Computed values

Compound; Symmetry; Theory; Result
CaRhAuSi2; I-4m2; DFT-r2SCAN; "electron occupation of the 4d subshell per rhodium atom 8.5; occupied Rh 4d band center relative to the Fermi level -2.83 eV; electron occupation of the 5d subshell per gold atom 9.6; occupied Au 5d band center relative to the Fermi level -6.06 eV; electron occupation of the 3p subshell per silicon atom 3.2; occupied Si 3p band center relative to the Fermi level -3.89 eV"
RbHPo; Amm2; r²SCAN+rVV10; "electron occupation of the 4p subshell per rubidium atom 6.0; occupied Rb 4p band center relative to the Fermi level -11.37 eV; electron occupation of the 1s subshell per hydrogen atom 1.0; occupied H 1s band center relative to the Fermi level -7.27 eV; electron occupation of the 6p subshell per polonium atom 4.7; occupied Po 6p band center relative to the Fermi level -1.26 eV"
LaMnRhP2; I-4m2; DFT-r2SCAN; "electron occupation of the 5d subshell per lanthanum atom 2.1; electron occupation of the 4f subshell per lanthanum atom 0.2; occupied La 4f band center relative to the Fermi level -1.98 eV; electron occupation of the 3d subshell per manganese atom 5.7; occupied Mn 3d band center relative to the Fermi level -3.04 eV; electron occupation of the 4d subshell per rhodium atom 8.4"
C24H22I6S6; P-1; r²SCAN+rVV10; "electron occupation of the 2p subshell per carbon atom 3.1; electron occupation of the 1s subshell per hydrogen atom 0.7; VBM-referenced center of mass of the occupied H 1s partial DOS -5.82 eV; electron occupation of the 3p subshell per sulfur atom 3.8; electron occupation of the 5p subshell per iodine atom 5.2; VBM-referenced center of mass of the occupied I 5p partial DOS -1.32 eV"
Cs3Li2GaMo4O16; I-42d; DFT-r2SCAN; "electron occupation of the 4d subshell per molybdenum atom 3.4; VBM-referenced center of mass of the occupied Mo 4d partial DOS -3.15 eV; electron occupation of the 2p subshell per oxygen atom 4.8; VBM-referenced center of mass of the occupied O 2p partial DOS -1.55 eV"
RbLiPbCl6; P312; r²SCAN+rVV10; "electron occupation of the 4p subshell per rubidium atom 6.0; VBM-referenced center of mass of the occupied Rb 4p partial DOS -8.13 eV; electron occupation of the 6s subshell per lead atom 1.3; VBM-referenced center of mass of the occupied Pb 6s partial DOS -7.39 eV; electron occupation of the 6p subshell per lead atom 1.6; electron occupation of the 3p subshell per chlorine atom 5.5"
FeRuIrSi; F-43m; DFT-r2SCAN; "electron occupation of the 3p subshell per silicon atom 2.9; occupied Si 3p band center relative to the Fermi level -5.82 eV"
La2AuIn7; P4mm; DFT-r2SCAN; "electron occupation of the 5s subshell per indium atom 1.1; occupied In 5s band center relative to the Fermi level -6.19 eV; electron occupation of the 5p subshell per indium atom 2.1; occupied In 5p band center relative to the Fermi level -3.45 eV"
BaSrGa2Ge2; P63/mmc; DFT-r2SCAN; "electron occupation of the 4s subshell per germanium atom 1.4; occupied Ge 4s band center relative to the Fermi level -8.81 eV; electron occupation of the 4p subshell per germanium atom 3.3; occupied Ge 4p band center relative to the Fermi level -2.82 eV"
CuCoF7; Imma; r²SCAN+U; "electron occupation of the 3d subshell per copper atom 8.7; VBM-referenced center of mass of the occupied Cu 3d partial DOS -3.34 eV; electron occupation of the 3d subshell per cobalt atom 6.6; VBM-referenced center of mass of the occupied Co 3d partial DOS -4.57 eV; electron occupation of the 2p subshell per fluorine atom 5.5; VBM-referenced center of mass of the occupied F 2p partial DOS -2.32 eV"
Zr2IrGa; P21/m; DFT-r2SCAN; "electron occupation of the 4p subshell per gallium atom 2.5; occupied Ga 4p band center relative to the Fermi level -2.56 eV"
BaAu2Zn6; P4/mmm; DFT-r2SCAN; "electron occupation of the 5p subshell per barium atom 6.0; occupied Ba 5p band center relative to the Fermi level -13.37 eV; electron occupation of the 5d subshell per gold atom 9.8; occupied Au 5d band center relative to the Fermi level -4.79 eV; electron occupation of the 3d subshell per zinc atom 10; occupied Zn 3d band center relative to the Fermi level -7.73 eV"
LaIrZn2; Cmcm; DFT-r2SCAN; "electron occupation of the 3d subshell per zinc atom 10; occupied Zn 3d band center relative to the Fermi level -7.19 eV"
Ba2LaNpS6; P21/c; r²SCAN+rVV10; "electron occupation of the 5f subshell per neptunium atom 3.9; VBM-referenced center of mass of the occupied Np 5f partial DOS -1.11 eV; electron occupation of the 3p subshell per sulfur atom 4.8; VBM-referenced center of mass of the occupied S 3p partial DOS -1.82 eV"
Sc9Al3O2; P-3m1; DFT-r2SCAN; "electron occupation of the 3d subshell per scandium atom 1.8; occupied Sc 3d band center relative to the Fermi level -1.63 eV; electron occupation of the 3p subshell per aluminum atom 2.8; occupied Al 3p band center relative to the Fermi level -2.06 eV; electron occupation of the 2p subshell per oxygen atom 4.9; occupied O 2p band center relative to the Fermi level -6.98 eV"
YSc2AuN; P4/mmm; DFT-r2SCAN; "electron occupation of the 4d subshell per yttrium atom 2.1; occupied Y 4d band center relative to the Fermi level -2.42 eV; electron occupation of the 3d subshell per scandium atom 1.7; occupied Sc 3d band center relative to the Fermi level -2.15 eV; electron occupation of the 5d subshell per gold atom 9.5; occupied Au 5d band center relative to the Fermi level -4.66 eV"